Calculated properties

monoclinic BaSbO3 in C2/m / SCAN+rVV10 (remark: doubtful: it includes the strain energy of another functional's geometry) / formation enthalpy -2.32 eV/atom